Simulation summary

With r2SCAN meta-GGA, we obtain for a (001) slab of perovskite CrInO3 (5.2 Å thick film) (remark: not the ground state) an E_vac − E_CBM of 4.54 eV.